Simulation summary

Crystal, System, Functional, Remark, Mean Bader charge of Mg [e], Mean Bader charge of Hf [e], Mean Bader charge of W [e], Mean Bader charge of O [e]
tetragonal (P42/nmc) HfO₂ co-doped with 6.25 at.% Mg and 6.25 at.% W (cation basis), "0 GPa, Hf₂₈Mg₂W₂O₆₄ quasirandom supercell, single configuration", r²SCAN+rVV10, "the tetragonal cell is distorted, and is tetragonal only on average", 1.77, 2.73, 3.14, -1.35